{"compound": "Pb₃ZrTi₂O₉", "space_group": "P4mm, #99", "system": "(001) plane strained biaxially by -3%", "method": "DFT-PBE", "calculated E_g^dir [eV]": 2.652}
{"compound": "GeSi₂N₄", "space_group": "Cc, #9", "system": "+2% equibiaxial strain in (001), other strain components zero", "method": "HSE06@PBE", "calculated E_g^dir [eV]": 4.454}
{"compound": "CuAu-ordered Ga₂PAs", "space_group": "P4̄m2, #115", "system": "(001) plane strained biaxially by -0.5%", "method": "GW (G0W0 from PBE)", "calculated E_g^dir [eV]": 1.342, "experimental value": "GaP0.5As0.5 (alloy, F-43m): smallest direct gap 2.04 eV (polycrystal, 1e+17 carriers per cm³, 300 K, electroreflectance)"}
{"compound": "NaLiS₂", "space_group": "P6₃/mmc, #194", "system": "+3% equibiaxial strain in (0001), other strain components zero", "method": "HSE06@PBE", "calculated E_g^dir [eV]": 2.120}